First-principles data

| crystal | symmetry | case | method | result |
|---|---|---|---|---|
| FeSi4P4 | P1 | temperature: 900, carriers: holes, doping: 19 | r²SCAN | mobility of holes at 900 K by AMSET along the second-best axis 6 cm²/(V s); share of polar phonons in the pure crystal's scattering of holes at 900 K 86 %; rate at which polar phonons scatter holes in the pure crystal at 900 K 90.7 per ps; mobility with 10¹⁹ holes per cm³ at 900 K by AMSET 5 cm²/(V s); conductivity with 10¹⁹ holes per cm³ at 900 K by AMSET 8 S/cm; peak power factor with holes at 900 K by AMSET along the best axis 40.1 μW/(cm K²) |
| Ga1 O6 Te1 Y1 | P$\bar{3}$1c | - | r²SCAN | volume 12.2 Å³/atom |